First-principles data

With r2SCAN ΔSCF on r2SCAN+rVV10 geometries, we obtain for a C atom (in C12H31MoN4; bonded to 3 H and N; one of 4 alike) of the adsorbed product of the step O-H* + Mo(NtBu)2(NMe2)2 → O-Mo(NtBu)(NHtBu)(NMe2)2* on α-cristobalite SiO2(101) with 4.9 single silanols per nm² (coverage 0.61 per nm²) (remark: not checked against measurements; the product may have lower forms) a core-level C 1s binding-energy shift (relative to C bonded to 3 H and N in gaseous Mo(NtBu)2(NMe2)2) of -0.13 eV, an initial-state part of the C 1s shift (relative to C bonded to 3 H and N in gaseous Mo(NtBu)2(NMe2)2) of 0.63 eV and a final-state (screening) part of the C 1s shift (relative to C bonded to 3 H and N in gaseous Mo(NtBu)2(NMe2)2) of -0.76 eV.